Calculated properties

Formula; Space group; Case; Functional; Remark; Result
Pt₈Sr₃BaGe₂Sb₆; Fmm2, No. 42; -; DFT-r2SCAN; -; volume 22.7 Å³ per atom
Y₂Mg; Cmcm, No. 63; (001) surface plane, 13.5 Å film; DFT-HSE06; -; work function 3.40 eV
HgCd₇S₆Te₂; P3m1, No. 156; V_S⁰ (site 6 of 6), 48-atom cell; DFT-r2SCAN; -; "mean outward shift of the defect site's first shell of neighbours -0.308 Å; largest shift of a host atom 1.280 Å"
ZnCo₄; I4/m, No. 87; (110) surface plane, 11.8 Å film; DFT-HSE06; doubtful: the cells may be in different spin or electronic states, so their differences needn't come from the stated change; "density of states within about 0.2 eV of the Fermi level 0.204 states/eV per atom; spin polarisation near the Fermi level 1.01 %; largest spin moment on one atom 2.147 μB"